hydroxylated α-cristobalite SiO₂(101) (4.9 OH/nm², single silanols), etch step (*NH)SiF3 + HF(g) → *NH2 + SiF4(g) (HF breaking the last Si-N back bond), 1.63 nm² supercell | HSE06-D3(BJ)//r²SCAN+rVV10 with a ωB97M-V cluster correction (remark: not checked against measurements; the reference surface relaxed to a lower form) | energy of adsorption before reaction (negative = favourable): -0.57 eV | overall reaction energy (isolated reactants to isolated products): -0.34 eV | energy of the adsorbed products relative to the separated reactants: -0.70 eV | desorption energy E_des of the volatile product: 0.35 eV